Calculated properties

* KBeP (P4/nmm), (001) surface: r2SCAN+rVV10 specific surface energy 0.16 J m⁻²
* LuAuPb (F-43m), (110) surface: r2SCAN+rVV10 specific surface energy 1.36 J m⁻²
* ThNi (P21/m), (101) surface, no spin: PBE specific surface energy 1.22 J m⁻²
* RePt (Pmma), (101) surface: PBE specific surface energy 2.59 J m⁻²
* layered hexagonal MgMoN2 (10-13): r2SCAN (remark: may be polar) specific surface energy 2.88 J m⁻²
* CuFe2S6 (100) (P21/c), alternative slab cut, spin polarization off: r2SCAN+rVV10 specific surface energy 1.19 J m⁻²
* Ba2Pd2In (112) (Immm): r2SCAN specific surface energy 0.56 J m⁻²
* SrLaGa (010) (Cmcm): PBE specific surface energy 0.30 J m⁻²
* ZrGa2Al (110) (I4/mmm): r2SCAN specific surface energy 1.40 J m⁻²
* TaNi2 (I4/mmm), (001) surface, no spin: PBE specific surface energy 2.40 J m⁻²
* BaAu2Ge2 (112) (I4/mmm): PBE specific surface energy 0.54 J m⁻²
* YMgCu4 (111) (F-43m): r2SCAN specific surface energy 1.46 J m⁻²
* BaLa3PbBi (001) (P4/nmm): PBE specific surface energy 0.25 J m⁻²
* L12 La3In (211): PBE specific surface energy 0.86 J m⁻²
* ThPtAlGe2 (I4mm), (101) surface: r2SCAN+rVV10 specific surface energy 1.42 J m⁻²
* PdPbGe7As (0001) (P3m1): r2SCAN+rVV10 specific surface energy 0.25 J m⁻²
* Li3Sc4Po8 (0001) (P-3m1): r2SCAN+rVV10 specific surface energy 0.18 J m⁻²
* SrAu2 (010) (Imma): PBE specific surface energy 0.72 J m⁻²
* Pa3O6Cl (0001) (R-3m): PBE specific surface energy 0.33 J m⁻²
* HfAs (10-11) (P-6m2): r2SCAN+rVV10 specific surface energy 1.61 J m⁻²
* CsRbPtGe (100) (P21/m): r2SCAN+rVV10 specific surface energy 0.25 J m⁻²
* breithauptite (NiSb) (P63/mmc), (20-21) surface, another cut, no spin: r2SCAN+rVV10 specific surface energy 1.32 J m⁻²
* Sr2W6P9 (0001) (P-62m): PBE specific surface energy 0.64 J m⁻²
* LaCoSi3 (112) (I4mm), treated as non-magnetic: r2SCAN specific surface energy 1.28 J m⁻²
* HfGeSe (001) (P4/nmm): r2SCAN+rVV10 specific surface energy 0.49 J m⁻²
* LaAuO2 (R-3m), (01-12) surface: r2SCAN+rVV10 specific surface energy 0.71 J m⁻²
* antiperovskite La3InN (110): r2SCAN+rVV10 specific surface energy 1.18 J m⁻²
* HfPdAg (001) (I4mm): r2SCAN specific surface energy 1.80 J m⁻²
* Sr2Ta3N6 (001) (C2/m), another termination: PBE specific surface energy 1.68 J m⁻²
* NiH (Fm-3m), (311) surface, no spin: r2SCAN specific surface energy 1.54 J m⁻²
* Mo2GaC MAX phase (P63/mmc), (0001) surface: r2SCAN specific surface energy 2.37 J m⁻²
* LaRh2Ge2 (105) (I4/mmm): r2SCAN specific surface energy 1.25 J m⁻²